{"compound": "GaAs", "space_group": "No. 216", "system": "in biaxial tension in (111), equal strains in the plane, free along its normal", "method": "r²SCAN", "length of the most stretched Ga–As bond at 22% biaxial strain [Å]": 2.890, "length of the most stretched Ga–As bond at 24% biaxial strain [Å]": 2.932}